{"compound": "Zr(MeCp)2(CH3) adsorbed on Al-terminated D023-ZrAl3(110)", "method": "rev-vdW-DF2", "remark": "some starts fell apart, so it may be short-lived", "minimum adsorbate–surface Zr–Al distance [Å]": 2.94, "minimum adsorbate–surface C–Al distance [Å]": 2.20, "longest zirconium-carbon bond length in the adsorbate [Å]": 2.57, "d(Zr–H) in the adsorbate [Å]": 2.11, "r_max(C–C), adsorbate-internal bonds [Å]": 1.50}
{"compound": "hydroxylated α-Al2O3 (0001) with a bridging OH density of 15.3 nm⁻²", "system": "reaction OH* + H2O2 → OOH* + H2O (surface group's replacement), lateral cell size 1.37 nm²", "method": "RPBE//r2SCAN+rVV10", "remark": "not checked against measurements; a lower path may exist; the product isn't quite the equation's", "transition-state energy above the adsorbed reactants [eV]": 2.82, "barrier height measured from the separated reactants [eV]": 2.49, "transition-state energy relative to the adsorbed products [eV]": 1.28}
{"compound": "HfO2/SiO2 on Si0.75Ge0.25(001) strained to Si", "system": "Si atom (bonded to 1 F at 1.60 Å, 1 O at 1.65 Å, 1 Si at 2.31 Å and 1 Ge at 2.33 Å; bonded to the added F; 0.7 Å into the Si0.75Ge0.25 from the Si0.75Ge0.25/SiO2 interface at the channel's upper face) at a Si dangling bond (backed by one Ge, one O and one Si) with added F (charge 0; 0.2 Å into the Si0.75Ge0.25 from the Si0.75Ge0.25/SiO2 interface at the channel's upper face) in a stack", "method": "r2SCAN ΔSCF on HSE06 geometries", "remark": "atoms' shifts narrowly missed their lab check; one small model of the interface; the alloy is an ordered stand-in; the frozen core made Si's shifts 12% too large in test molecules", "Si 2p core-level shift relative to the same atom in the defect-free structure [eV]": 0.92}
{"compound": "amorphous Ga-Zn oxide (Ga:Zn = 1:1)", "system": "Zn atom (bonded to 4 O and 1 H; to 4 O without the defect; 1.79 Å from the defect) at an O vacancy holding one H (charge +1; as H on metal; the missing O was bonded to 1 Ga and 3 Zn; nearest metals Zn at 2.0 Å, Zn at 2.0 Å, Ga at 2.1 Å, Zn at 2.1 Å and Ga at 3.2 Å)", "method": "LAK on r2SCAN geometries", "remark": "such values missed their lab check; a learned potential made the glass", "⁶⁷Zn quadrupolar coupling constant C_Q [MHz]": -16.5}
{"compound": "amorphous gallium-zinc oxide (2:1 Ga:Zn)", "system": "O atom (bonded to 2 Ga and 1 Zn; 2.20 Å from the defect) at interstitial H (charge -1; as a hydroxyl; nearest metals Ga at 2.4 Å, Zn at 2.7 Å, Ga at 2.7 Å, Ga at 3.0 Å and Zn at 3.1 Å)", "method": "r2SCAN meta-GGA", "remark": "such values missed their lab check; a learned potential made the glass; metals trap two of the electrons", "¹⁷O quadrupole coupling constant (C_Q) [MHz]": 5.03, "quadrupole asymmetry parameter η": 0.68}
{"compound": "hafnon (HfSiO4)", "system": "B_Si-B_Si, charge -1, spin 1/2, about C1 symmetry, nucleus: Si with 4 O at 1.62 to 1.63 Å, 3.21 Å from the atom with the most spin", "method": "HSE06 hybrid DFT", "remark": "this charge is never the stable one; the isotropic part lacks core polarization", "smallest-magnitude principal value of the ²⁹Si hyperfine tensor [MHz]": 0.12, "intermediate-magnitude principal value of the ²⁹Si hyperfine tensor [MHz]": 1.15, "largest-magnitude principal component of A(²⁹Si) [MHz]": 1.29}
{"compound": "fluorinated monoclinic ZrO2(-111), with 18.0 F per nm²", "system": "reaction ZrI2* + F* + HI(g) → ZrI3* + HF(g) at a top Zr atom (originally bonded to 6 F; already out on the surface, 6.4 Å from its lattice site), in a rebuilt form of the surface, 1.33 nm² cell", "method": "r2SCAN+rVV10", "remark": "not checked against measurements; a state may be metastable; the surface has many rebuilt forms, and lower ones may exist; the surface is metastable, as it has a lower form", "ligand uptake energy (negative = exothermic) [eV]": 0.36}
{"compound": "α-cristobalite SiO2(101) with 4.9 single silanols per nm²", "system": "loss peak (mostly the antisymmetric deformation of CH3 bonded to Si) in the infrared difference spectrum (after less before, reacting groups only, field normal to the surface, 20 cm-1 line width) of the step O-SiMe3* + SiCl4 → O-SiCl3* + SiMe3Cl (earlier: SiMe3(NMe2) binds at O-H and loses NMe2 as HNMe2), 1.6 nm² cell", "method": "r2SCAN+rVV10", "remark": "such values missed their lab check in r2SCAN+rVV10; the product may have lower forms", "harmonic frequency ω [cm⁻¹]": 1464}
{"compound": "one Ir interstitial in carbon-doped oxide (SiCOH) with one in four bridges being CH2", "system": "total charge +2, E_F halfway between the band edges, sample mean over cells with the metal at each cell's lowest-energy site", "method": "r2SCAN+rVV10 on r2SCAN geometries", "remark": "not checked against measurements; the glass is a bond-switching model; an electronic state is unsure", "incorporation energy with respect to bulk Ir [eV]": 7.85, "solution energy (atomic Ir reference) [eV]": 0.28}
{"compound": "β-Si3N4(0001) with 6.0 F and 6.0 NH per nm²", "system": "Hf atom (in C11H13Hf; bonded to 11 C, and to F of the surface) of reacted HfCp2Me2 (split into C11H13FHf (with F from the slab, with no bond to the surface) and CH3 (on Si)), 0.67 nm⁻² coverage", "method": "PBEsol ΔSCF on r2SCAN+rVV10 geometries", "remark": "not checked against measurements; other products may be lower; less sure for a transition metal in a compound", "core-level Hf 4f7/2 binding-energy shift (relative to Hf bonded to 12 C in gaseous HfCp2Me2) [eV]": 0.42}
{"compound": "reaction NiCp(NO)* → Ni(cyclo[CCHCHCHCH])(NO)* + H* on Si-terminated NiSi2(111) precovered with 7.8 H per nm²", "system": "lateral cell area: 1.15 nm²", "method": "RPBE//rev-vdW-DF2", "remark": "the surface itself rearranges; the layer rearranges into a higher form than its reference, and a lower one may exist; it binds differently on the clean surface", "ΔE_a,app (covered − clean), with gas-phase reference states [eV]": 1.41}
{"compound": "amorphous indium gallium zinc oxide with an atomic ratio of In:Ga:Zn = 1:2:1", "system": "Ga atom (bonded to 4 O; 3.28 Å from the defect) at interstitial H (charge +1; as a hydroxyl; nearest metals Ga at 2.3 Å, Ga at 2.4 Å, In at 2.8 Å, Ga at 2.9 Å and In at 3.0 Å)", "method": "r2SCAN meta-GGA", "remark": "not checked against measurements; a learned potential made the glass; includes a lasting rearrangement of the glass; without the cell's charged background, about 0.2 eV higher per unit of positive charge; with the core hole its sign may differ", "Ga 1s XPS binding energy shift (initial-state approximation) referenced to the mean of all Ga sites in the defect-free film [eV]": -0.18, "Ga 1s binding energy shift in the initial-state approximation, relative to the same atom without the defect [eV]": 0.05}
{"compound": "NiCl2(10-14)", "system": "ligand transfer Cl* + BBr3 → Br* + BClBr2, which hands Br to a top Ni atom (originally bonded to 5 Cl), A = 1.44 nm² per surface cell", "method": "RPBE//r2SCAN+rVV10", "remark": "r2SCAN+rVV10 missed its lab check on barriers; a lower path may exist; the saddle may be that of another motion", "ΔE‡ relative to the adsorbed state [eV]": 0.93, "E_TS − E_separated reactants [eV]": 1.14, "E_TS − E_products(ads) [eV]": 1.04, "maximum energy climb along the path through desorption, from any state to a later one [eV]": 1.14}
{"compound": "rutile TiO2", "system": "Al_Ti defect, spin state with total moment 2 μB for defect charge +1 and 1 μB for defect charge 0", "method": "HSE06 hybrid DFT", "remark": "depends on the cell's size; from an extrapolated curve; such values missed their lab check", "structural relaxation energy of the q = +1 state from the atomic positions of the q = 0 state [eV]": 1.20, "S_HR in charge state +1, from the geometry of charge state 0": 42}
{"compound": "the aqueous cleavage of the Si-O bond of Si(OSiH3)(OH)2-OH (a cluster model of SiO2) by HF2⁻ with NH4⁺", "system": "3 further explicit waters, etchant at 1 mol/L, its parts already together, associative path", "method": "ωB97M-V/SMD//B3LYP-D4", "remark": "this method missed its lab check", "relative electronic energy of the pre-reactive complex (separated reactants set to zero) [kJ mol⁻¹]": -56.1, "electronic energy of the first transition state (Si–F bond formation with hydrogen transfer) with respect to the isolated reactants [kJ mol⁻¹]": -20.9, "E_el(INT1, adduct) − E_el(separated reactants) [kJ mol⁻¹]": -45.8, "electronic energy ΔE of intermediate 2 (adduct) referenced to the free reactants [kJ mol⁻¹]": -51.4, "IM3 adduct electronic energy (vs. free reactants) [kJ mol⁻¹]": -52.4, "electronic energy ΔE of the third TS (rupture of the Si–O bond) measured from the isolated reactants [kJ mol⁻¹]": -47.1}
{"compound": "amorphous phase of Nb2O5", "system": "reaction Nb-O + HBr → Nb-Br + H-O of one molecule with one Nb-O bond, in the final state of the reaction at Nb in 7-fold O coordination, cleaving a typical 1.94 Å bond to O that linked 2 Nb at an angle of 166°", "method": "r2SCAN+rVV10", "remark": "a learned potential made the glass; other bonds change too; the attacked bond doesn't fully break", "distance of the departing oxygen atom from the attacked niobium atom [Å]": 2.17, "distance between the attacked Nb and the Br of the molecule [Å]": 2.74, "distance between the Br of the molecule and the transferred H [Å]": 3.22, "distance of the transferred hydrogen atom from the leaving oxygen atom [Å]": 1.00}
{"compound": "gaseous Ru(PF3)5", "system": "name: pentakis(trifluorophosphine)ruthenium", "method": "ωB97M-V without VV10//ωB97X-D3(BJ)", "dipole moment [D]": 0.02}
{"compound": "the reaction MoF5* → MoF4* + F* on Mo(110) precovered with 10.7 O per nm²", "system": "1.12 nm² cell", "method": "harmonic transition-state theory on optB88-vdW//rev-vdW-DF2", "remark": "the same calculation in rev-vdW-DF2 missed its lab check on clean surfaces' barriers; the layer rearranges into a higher form than its reference, and a lower one may exist; an adsorbed state may be short-lived; it may split as it lands; the layer has a lower arrangement that the search missed; the barrier may be too high, as the path starts above the reactants' lowest state; may be too fast, as any rise to the separated fragments isn't counted", "log10(k_1/s⁻¹), forward step, T = 200 °C": 1.7, "log10(k_1/s⁻¹), forward step, T = 300 °C": 3.6, "log10(k_1/s⁻¹), forward step, T = 400 °C": 4.9}
{"compound": "BF(a) + H(a) → HF(a) + B(a) on Ir(100)", "method": "harmonic transition-state theory on r2SCAN+rVV10//rev-vdW-DF2", "remark": "the same calculation in rev-vdW-DF2 missed its lab check on barriers", "log10 of the forward rate coefficient in s⁻¹ per surface site at 200 °C, for unit coverages of the reactants": -9.2, "log10 of the forward rate coefficient in s⁻¹ per surface site at 300 °C, for unit coverages of the reactants": -5.3, "log10 of the forward rate coefficient in s⁻¹ per surface site at 400 °C, for unit coverages of the reactants": -2.6, "log10 of the backward rate constant in site⁻¹ s⁻¹ at 300 °C and unit coverages": 8.3}
{"compound": "Si₂Ge≡Ge• centre near the SiO2/relaxed Si0.25Ge0.75(001) interface", "system": "0.9 Å into the Si0.25Ge0.75 from interface 1, total charge 0, reaction: Ge-H + HF → Ge-F + H2", "method": "r2SCAN meta-GGA", "remark": "one path at one site in one model; an end point may not be fully relaxed; only H's modes are counted; not checked against measurements", "vibrational zero-point term in the forward activation barrier for ¹H [eV]": -0.148, "zero-point vibrational energy (ZPVE) correction to the forward barrier height, deuterium case [eV]": -0.105, "zero-point energy correction to the reverse barrier for hydrogen [eV]": -0.065, "ZPE correction to the reverse activation energy (D) [eV]": -0.046, "ΔE_ZPE (reaction, H) [eV]": -0.083, "reaction-energy shift from zero-point motion for ²H [eV]": -0.059}
{"compound": "AlAs:Ge (F-43m, N_Ge = 6.8×10²⁰ cm⁻³, 3.12% of Al sites)", "system": "neutral dopants arranged periodically, fixed undoped r2SCAN cell, without spin-orbit interaction", "method": "HSE06 on r2SCAN geometries", "remark": "not checked against measurements", "magnetic moment per dopant atom [Bohr magnetons]": 1, "on-site magnetic moment of germanium [Bohr magnetons]": 0.16, "mag. moment on the atoms bonded to Ge [Bohr magnetons]": 0.24}
{"compound": "Al(C2H5)3 adsorbed on Al/Sc-terminated Al3Sc(111) precovered with 2.5 (MeCp) per nm²", "system": "lateral cell area: 2.03 nm²", "method": "RPBE//rev-vdW-DF2", "remark": "the same calculation in rev-vdW-DF2 missed its lab check on clean surfaces; the surface itself rearranges; may include a further rebuilding of the surface; the clean surface's cell may differ in width; it binds differently on the clean surface", "change in adsorption energy relative to the clean surface (positive = weaker binding) [eV]": 0.39}
{"compound": "2H-MoS2 (P63/mmc) substitutionally doped with rhenium to 7.7×10²⁰ cm⁻³ (4.17% of the molybdenum sites)", "system": "layered bulk crystal, periodic neutral dopants, pristine r2SCAN+rVV10 cell, no SOC", "method": "LAK on r2SCAN+rVV10 geometries", "remark": "not checked against measurements", "cell volume times rms matrix element of the dopant potential between conduction states separated by 1.32 Å⁻¹ and lying 0.00 eV from the band edge [eV Å³]": 91}
{"compound": "amorphous gallium-zinc oxide (1:2 Ga:Zn)", "system": "Zn atom (neighbours O at 1.96, 2.01 and 2.05 Å; H at 1.70 Å; nearest metal Zn at 2.90 Å; 1.7 Å from the defect) at an O vacancy holding two H (charge 0; as two H on metals; the missing O was bonded to 4 Zn; nearest metals Zn at 1.6 Å, Zn at 1.8 Å, Zn at 2.3 Å, Zn at 2.6 Å and Zn at 3.4 Å)", "method": "HSE06 on r2SCAN geometries", "remark": "such values missed their lab check; a learned potential made the glass", "⁶⁷Zn quadrupolar coupling constant C_Q [MHz]": 16.3, "quadrupole asymmetry parameter η": 0.62}